| Formula | Symmetry | Functional | Theoretical band-gap energy [eV] | lab value |
|---|---|---|---|---|
| CdGa2S4 (cadmium thiogallate) | P-3m1 | HSE06 | 1.5 | CdGa2S4 (I-4): band gap = 3.44 eV (298 K, direct; nature of gap disputed, absorption) |